Within vdW-DF-cx, orthorhombic magnesium orthogermanate (Mg2GeO4) in Imma is found to have a computed VBM–CBM gap of 3.03 eV. In experiments on Mg2GeO4 (spinel, Fd-3m), the optical gap is 5.1 eV (film, spectroscopic ellipsometry).
Within DFT (LDA), Ta2Si in P4/nmm is found to have a computed VBM–CBM gap of 0.00 eV. As measured, Ta2Si (I4/mcm) has a band gap of 0 eV (metallic, no gap).
Within hybrid DFT (HSE06), tetragonal TaW in P4/nmm is found to have an electronic DOS in a window of about ±0.2 eV centered on the Fermi energy of 0.503 states/eV per atom and a mean magnitude of the group velocity on the Fermi surface of 8.455 10⁵ m/s.
Within DFT (r2SCAN), Ag2CdGeTe2Se2 in C2 (+0.75% biaxial strain in the (100) plane) (remark: without LO-TO splitting) is found to have a maximum zone-center phonon frequency (no LO-TO splitting) of 251 cm-1.
Within DFT (PBEsol), orthorhombic Al3NbTa2Ti3W3 in Cmm2 is found to have an electronic DOS in a window of about ±0.4 eV centered on the Fermi energy of 0.570 states/eV per atom, a GH of 74.39 GPa, an E_Hill of 195.3 GPa, an ω_max(Γ) of the simulation cell of 331.6 cm-1, a ΔH_mix relative to TiNbWAl (P4mm) and TiTaWAl (P4mm) of 0.328 meV per atom and a Poisson's ratio (Voigt–Reuss–Hill average) of 0.313.
Within hybrid DFT (HSE06), ScZrZn6 in P-6m2 (on the lattice of YZrZn6) is found to have an electronic DOS in a window of about ±0.2 eV centered on the Fermi energy of 0.383 states/eV per atom.
triclinic AgInMnS3 in P1 ((001) plane strained biaxially by +2%) was studied in DFT (r2SCAN), where its ω_max(Γ) of the simulation cell equals 333.0 cm-1, its maximum local spin moment equals 4.314 μ_B, its energy difference ΔE with respect to the unstrained lattice equals 4.731 meV per atom and its mean in-plane normal stress in the tension-positive convention equals 1.621 GPa.
Within vdW-DF3-opt2, trigonal GeOSn in P3m1 is found to have a V/N of 18.0 Å3/atom.
InGa5N6 in P3m1 was studied in PET-OMat-S+D3(BJ) (machine-learned potential), where its V/N equals 12.2 Å3/atom.
Within DFT (LDA), Sb3AsNb4O16 in P1 is found to have a hole effective mass (harmonic mean over directions) of 1.628 m_e.
Within HISS, orthorhombic H2IRbSe in Pmma is found to have a computed VBM–CBM gap of 4.87 eV.
Within DFT (PBEsol), trigonal GeSn in P3m1 ((11-20) plane strained biaxially by +0.75%) is found to have an energy difference ΔE with respect to the unstrained lattice of 1.037 meV per atom and a mean in-plane normal stress in the tension-positive convention of 0.812 GPa.
tetragonal AlMoV4 in P4/mmm was studied in DFT (r2SCAN), where its V/N equals 13.9 Å3/atom.
tetragonal Ru2Si4TiV in P4/mmm (using the TiVNi2Si4 cell parameters) was studied in PBEsol+SOC, where its magnetic moment per atom equals 0.08 μ_B/atom.
trigonal C2Hf3N4V3 in P3m1 was studied in MACE-MPA-0 (machine-learned potential), where its lowest zone-centre optic mode frequency (negative when imaginary) equals 61.02 cm-1.
Within hybrid DFT (HSE06), Ag6Ga in C2/m is found to have an electronic DOS in a window of about ±0.2 eV centered on the Fermi energy of 0.231 states/eV per atom.